Calculated properties

Rh9MnSc2 (P4/mmm, No. 123) was studied in r2SCAN, where its mean Bader atomic volume of scandium equals 9.2 Å3, its mean Bader atomic volume of manganese equals 9.8 Å3 and its mean Bader atomic volume of rhodium equals 16.1 Å3.
Mn2K5S6 (C2/c, No. 15) was studied in r²SCAN+rVV10, where its mean Bader atomic volume of potassium equals 22.4 Å3, its mean Bader atomic volume of manganese equals 11.9 Å3 and its mean Bader atomic volume of sulfur equals 37.6 Å3.
Within r2SCAN, Cu4KS3 (P4/mmm, No. 123) is found to have a mean Bader atomic volume of potassium of 20.1 Å3, a mean Bader atomic volume of copper of 12.4 Å3 and a mean Bader atomic volume of sulfur of 22.9 Å3.
PaCuCsTe3 (Cmcm, No. 63) was studied in r²SCAN+rVV10, where its mean Bader atomic volume of cesium equals 38.6 Å3, its mean Bader atomic volume of copper equals 16.6 Å3, its mean Bader atomic volume of protactinium equals 22.8 Å3 and its mean Bader atomic volume of tellurium equals 44.3 Å3.